When a Zn substitutional on Au (Zn_Au) in a sheet of Au2BrI (25% Zn) is calculated with rMGGAC (remark: doubtful), the work function is 4.74 eV. We ran DFT (r2SCAN) on Ba2SrAl2As4 in C2/m and found that its harmonic average of the effective mass of holes over crystal directions is 0.594 m0. We ran hybrid DFT (HSE06) on a (010)-oriented film of Ta3Al (about 10 Å thick (on the ordered crystal's own axes)) and found that its work function is 4.51 eV. As measured, Rb (bcc, Im-3m) has a work function of 2.09 eV. When the (001) Rb surface in I4/mmm, #139 (21.3 Å film) is calculated with WC, the work function is 0.77 eV. We ran DFT (r2SCAN) on a S substitutional on Br (S_Br) in HfCl2Br2 in P2/c, #13 (1 in 12) and found that its calculated largest E_g near the Fermi energy is 2.171 eV and its calculated occupied-unoccupied gap is 1.077 eV. We ran SOGGA11 on Al substituting for B in CrB-type NbB in Cmcm (1 in 14) (remark: doubtful: it includes the strain energy of another functional's geometry) and found that its energy of substitution is 2.40 eV. We ran SOGGA on ScPd4Ga2Al in R-3m, #166 and found that its N(E) within ~0.2 eV of E_F is 0.423 states/eV per atom. When Mn4Al3 in I4/mmm, #139 is calculated with DFT (PBEsol), the unit cell dimension a is 2.813 Å, the cell length c is 20.72 Å, the ρ_calc is 6.091 g/cm³, the average nearest-neighbor distance is 2.419 Å and the minimum atomic pair distance r_min is 2.392 Å.